Calculations on KCoO2 (P4/nmm, #129) (temperature: 300) with Boltzmann equation in the hybrid HSE06 (remark: without scattering by spins) yield a mean lattice thermal conductivity at 300 K by the Boltzmann equation in HSE06 of 7.96 W/(m K), a lattice thermal conductivity in its worst direction at 300 K by the Boltzmann equation in HSE06 of 5.10 W/(m K) and a ratio of the best direction's lattice thermal conductivity to the worst's at 300 K by the Boltzmann equation in HSE06 of 1.84.

With r2SCAN, we obtain for the (20-21) surface plane of ReB2-type WB2 (P6_3/mmc, #194) a work function of 4.50 eV.

With r²SCAN+rVV10 with independent particles and HSE06's gap, where absorption reaches 1 per μm, we obtain for Cu2HgSiTe2Se2 (C2) a photon energy at which absorption reaches 1 per μm of 0.92 eV.

With r2SCAN, we obtain for LiNi7O8 (Cmmm, #65) an energy of formation of -1.27 eV/atom.